DFT results

## PdRu2O5 (Pmn21)
r2SCAN results
density: 7.42 g/cm³
cohesive energy: 4.71 eV/atom
states at Fermi level: 0.58 per eV per atom

## monoclinic NiP₂Se₇ (C2, #5)
r²SCAN+rVV10 results
volume: 23.8 Å³ per atom

## LiCo2Rh (C2/m)
r2SCAN results
magnetic moment: 1.06 μB per atom

## antiperovskite Er₃InC
r2SCAN results
remark: 4f moments left out
magnetic moment: 0.00 μB per atom

## triclinic Y₃GaO₆ (P1̄, #2)
r²SCAN+U results
volume: 13.1 Å³ per atom

## hexagonal Nb₄SiC₃ (P6₃/mmc, #194)
isotropic Eliashberg theory in r²SCAN results
superconducting temperature by isotropic Eliashberg theory in r2SCAN: 10.7 K

## CoSc2VN4 (P21/c)
r²SCAN+rVV10 results
density: 5.47 g/cm³
energy above competing phases: 82 meV/atom
cohesive energy: 6.10 eV/atom
states at Fermi level: 0.02 per eV per atom

## Cs2AuBi (Cmme)
r2SCAN results
density: 6.06 g/cm³
energy above competing phases: 22 meV/atom
cohesive energy: 2.29 eV/atom

## cubic Cu₂ZnMn₃O₈ (P4₃32, #212)
HSE06 results
theoretical band gap: 1.01 eV

## Na2Zr2Sb2O (I4/mmm)
r2SCAN results
magnetic moment: 0.00 μB per atom

## strontianite (strontium carbonate), (100) surface plane
r2SCAN results
surface energy: 0.59 J/m²

## tetragonal TiMoCo₂Ge₂ (P4̄2c, #112), (102) surface plane, without spin polarization
r²SCAN+rVV10 results
remark: may be polar
surface energy: 2.85 J/m²

## orthorhombic Mo₃CrRh₁₁Pt (Pmm2, #25)
r2SCAN results
volume: 14.0 Å³ per atom

## monoclinic potassium cyanide (KCN) (C2/m, #12)
an optimally tuned hybrid results
theoretical band gap: 6.04 eV

## triclinic MgGa₂SnO₆ (P1̄, #2)
r2SCAN results
formation energy: -2.21 eV per atom

## orthorhombic Pt₄Ge (Cmmm, #65)
r2SCAN results
density: 17.60 g/cm³
energy above competing phases: 17 meV/atom
cohesive energy: 5.56 eV/atom
states at Fermi level: 0.47 per eV per atom